- Co2FeSi (Fm-3m), Pb substituting for Si, 1 in 8: r2SCAN lattice constant a 5.665 Å, mean distance from the doped site to its 8 nearest neighbours 2.567 Å, change in volume per atom 3.542 %
- Cu4HfMg (F-43m), Pt on the Cu site (PtCu), site fraction 1/16: r2SCAN lattice constant a 7.004 Å, mean distance from the doped site to its 6 nearest neighbours 2.557 Å, change in volume per atom 1.321 %